{"formula": "HfNb3S8", "case": "two-dimensional (2D) nanosheet", "xc": "DFT-PBE", "Γ-point frequency of the computational cell's topmost phonon branch [cm-1]": 372.5}
{"formula": "BaO6RuSrTi", "sg": "P4mm", "xc": "MACE-MPA-0 (machine-learned potential)", "Γ-point frequency of the computational cell's topmost phonon branch [cm-1]": 641.4}
{"formula": "SnPb5O8", "sg": "P42212", "xc": "DFT-PBEsol", "Γ-point frequency of the computational cell's topmost phonon branch [cm-1]": 566.9, "Pb3O4–Sn3O4 mixing energy (P42/mbc endmembers as reference) [meV per atom]": -101.8}
{"formula": "Ba4Cl5F3", "sg": "Pm", "xc": "SevenNet-0 (machine-learned potential)", "Γ-point frequency of the computational cell's topmost phonon branch [cm-1]": 257.3}
{"formula": "CdHg5S5Se", "sg": "Pm", "xc": "SevenNet-0+D3(BJ) (machine-learned potential)", "Γ-point frequency of the computational cell's topmost phonon branch [cm-1]": 277.9, "CdHg5S6–CdHg5Se6 mixing energy (Pm endmembers as reference) [meV per atom]": 6.231}
{"formula": "ordered Mg0.5Hg0.5S", "sg": "R3m", "xc": "PET-OMAD-S (machine-learned potential)", "Γ-point frequency of the computational cell's topmost phonon branch [cm-1]": 331.2}
{"formula": "ZrSiO4 (zirconium orthosilicate)", "sg": "P2", "xc": "DFT-PBEsol", "Γ-point frequency of the computational cell's topmost phonon branch [cm-1]": 1064}
{"formula": "SiC (carborundum)", "sg": "Imm2", "xc": "DFT (LDA)", "Γ-point frequency of the computational cell's topmost phonon branch [cm-1]": 932.3}
{"formula": "rock-salt PbSe", "sg": "Fm-3m", "xc": "DFT (LDA)", "Γ-point frequency of the computational cell's topmost phonon branch [cm-1]": 97.18}
{"formula": "Ga6S2SeTe3", "case": "two-dimensional (2D) nanosheet", "xc": "PET-MAD-S 1.6 (machine-learned potential)", "Γ-point frequency of the computational cell's topmost phonon branch [cm-1]": 311.2}
{"formula": "ordered Cd0.5Mg0.5S0.75Te0.25", "sg": "Pm", "xc": "DFT-r2SCAN", "Γ-point frequency of the computational cell's topmost phonon branch [cm-1]": 367.3}
{"formula": "ordered Mg0.5Zn0.5O", "sg": "P4/mmm", "xc": "vdW-DF-cx", "Γ-point frequency of the computational cell's topmost phonon branch [cm-1]": 493.2, "MgO–ZnO mixing energy (Fm-3m endmembers as reference) [meV per atom]": -12.20}
{"formula": "Cl5Cs2FPt", "sg": "I4mm", "xc": "DFT-r2SCAN", "Γ-point frequency of the computational cell's topmost phonon branch [cm-1]": 518.8, "Cs2PtF6–Cs2PtCl6 mixing energy (Fm-3m endmembers as reference) [meV per atom]": 15.87}
{"formula": "GaSc2AlB2N6", "sg": "Cm", "xc": "PET-OMAD-S+D3(BJ) (machine-learned potential)", "Γ-point frequency of the computational cell's topmost phonon branch [cm-1]": 1076}
{"formula": "PtS2 (platinum(IV) sulfide)", "case": "two-dimensional (2D) nanosheet", "xc": "DFT-PBE", "Γ-point frequency of the computational cell's topmost phonon branch [cm-1]": 337.0}
{"formula": "AgH4LiN2", "sg": "Fdd2", "xc": "PET-MAD-S 1.6 (machine-learned potential)", "remark": "doubtful: it relaxed to a cell whose proportions differ from the given one's by over 8%", "Γ-point frequency of the computational cell's topmost phonon branch [cm-1]": 3493}
{"formula": "Cd2SeTe2Zn", "sg": "Imm2", "xc": "DFT (LDA)", "Γ-point frequency of the computational cell's topmost phonon branch [cm-1]": 190.1}
{"formula": "Cl3Cs2F3Pt", "sg": "Fmm2", "xc": "PET-MAD-S 1.6 (machine-learned potential)", "Γ-point frequency of the computational cell's topmost phonon branch [cm-1]": 543.2}
{"formula": "Ni3PbS2Sn", "sg": "R-3m", "xc": "DFT-r2SCAN", "remark": "doubtful: differences from other cells or methods may come from unequal k-meshes, smearings or other settings", "Γ-point frequency of the computational cell's topmost phonon branch [cm-1]": 369.3}
{"formula": "cubic lead zirconium oxide", "xc": "DFT-PBEsol", "Γ-point frequency of the computational cell's topmost phonon branch [cm-1]": 836.1}
{"formula": "MoO11Ta2W", "sg": "R3m", "xc": "MACE-MPA-0+D3(BJ) (machine-learned potential)", "Γ-point frequency of the computational cell's topmost phonon branch [cm-1]": 998.4, "Ta2Mo2O11–Ta2W2O11 mixing energy (R-3m endmembers as reference) [meV per atom]": -0.319}
{"formula": "SrTe2O6", "sg": "Cmcm", "xc": "MACE-MPA-0 (machine-learned potential)", "Γ-point frequency of the computational cell's topmost phonon branch [cm-1]": 771.9}
{"formula": "MgSn3PbSe3Te2", "sg": "Cm", "xc": "SevenNet-0 (machine-learned potential)", "Γ-point frequency of the computational cell's topmost phonon branch [cm-1]": 203.4}
{"formula": "antiperovskite BiCa3N", "sg": "Pm-3m", "xc": "DFT-PBEsol", "Γ-point frequency of the computational cell's topmost phonon branch [cm-1]": 301.4}